DFT (PBEsol) run on As3N5 (space group No. 15), P = 15 GPa finished: reciprocal of the direction-averaged inverse hole effective mass = 0.859 m0
r2SCAN meta-GGA run on FePSe (space group P21/c) (remark: doubtful: the gap is so narrow that the bands may be inverted) finished: reciprocal of the direction-averaged inverse hole effective mass = 1.071 m0
r2SCAN meta-GGA run on ferroelectric lithium tantalate, shear strain of +1.12% between the [0001] and [11-20] directions (remark: doubtful) finished: reciprocal of the direction-averaged inverse hole effective mass = 2.330 m0
vdW-DF-C09 run on Ag4CuCl5 (space group R3m) finished: reciprocal of the direction-averaged inverse hole effective mass = 1.628 m0
DFT (PBEsol) run on beta-Y2NCl3, +2.4% uniaxial strain parallel to [010] finished: reciprocal of the direction-averaged inverse hole effective mass = 2.341 m0, E_strained − E_unstrained = 3.272 meV atom⁻¹, uniaxial stress σ (positive in tension) = 1.986 GPa
vdW-DF2 run on ScIn3O6 (space group No. 148) finished: reciprocal of the direction-averaged inverse hole effective mass = 2.190 m0
BLYP run on GeHfO3 (space group No. 221), P = 6 GPa (remark: doubtful) finished: reciprocal of the direction-averaged inverse hole effective mass = 1.642 m0
DFT (PBEsol) run on ytterbium(II) iodide (space group No. 62) (remark: doubtful) finished: reciprocal of the direction-averaged inverse hole effective mass = 7.928 m0
rVV10 run on CBr2Se4 (space group Pna21), -0.75% uniaxial strain along [010] (remark: doubtful: it relaxed to a cell whose proportions differ from the given one's by over 8%) finished: reciprocal of the direction-averaged inverse hole effective mass = 3.615 m0, E_strained − E_unstrained = 0.080 meV atom⁻¹, uniaxial stress σ (positive in tension) = -0.115 GPa
DFT (PBEsol) run on InAlGa6As7Sb (space group No. 8) (remark: doubtful: the gap is so narrow that the bands may be inverted) finished: reciprocal of the direction-averaged inverse hole effective mass = 0.064 m0
vdW-DF-cx run on NaLa2TlSe4 (space group P2/m) finished: reciprocal of the direction-averaged inverse hole effective mass = 0.358 m0
SCAN run on AgAlGeO4 (space group I-4), +2.4% biaxial strain in the (001) plane, other dimensions held (remark: doubtful) finished: reciprocal of the direction-averaged inverse hole effective mass = 4.171 m0
DFT (PBEsol) run on MgSnPbTe3 (space group No. 12), C2 atomic arrangement with 57% mixed pairs finished: reciprocal of the direction-averaged inverse hole effective mass = 0.127 m0
r2SCAN+D3(BJ) run on 1T-HfS2 (space group P-3m1), +2% uniaxial strain along [0001], other dimensions held finished: reciprocal of the direction-averaged inverse hole effective mass = 0.818 m0, E_strained − E_unstrained = 0.754 meV atom⁻¹, uniaxial stress σ (positive in tension) = 0.643 GPa
HISS run on Na2ThSb2 (space group P-3m1), +2.25% shear strain between [1-100] and [11-20] finished: reciprocal of the direction-averaged inverse hole effective mass = 0.317 m0
DFT-LDA run on Cd2Ge3O8 (space group No. 12) (remark: doubtful) finished: reciprocal of the direction-averaged inverse hole effective mass = 1.855 m0